First-principles data

Q: What does r2SCAN+rVV10 give for hexagonal TaC [P6$_3$/mmc, #194]?
A: The width of the hyperbolic range of photon energy is 0.00 eV, the chroma C* is 15, the lightness L* is 80, the redness a* is 3, the yellowness b* is 14 and the least plasma energy over polarisations is 3.24 eV.

Task: estimate the r2SCAN+D4 result for hexagonal Ge$_2$Sb$_2$Te$_5$ [P$\bar{3}$m1, #164].
Answer: width of the hyperbolic range of photon energy 0.00 eV, chroma C* 1, lightness L* 87, redness a* -1, yellowness b* -1 and share of sunlight that a flat surface absorbs 35 %

Q: What does r2SCAN+rVV10 give for CaLaY2Te4 [P4/mmm]?
A: The width of the hyperbolic range of photon energy is 0.00 eV, the chroma C* is 26, the lightness L* is 39, the redness a* is 21, the yellowness b* is -15 and the least plasma energy over polarisations is 4.71 eV.

Task: estimate the r²SCAN result for orthorhombic Zr$_9$Mg$_3$C$_2$N$_{10}$ [Cmmm, #65].
Answer: width of the hyperbolic range of photon energy 0.00 eV, chroma C* 30, lightness L* 42, redness a* 28, yellowness b* -11 and least plasma energy over polarisations 4.43 eV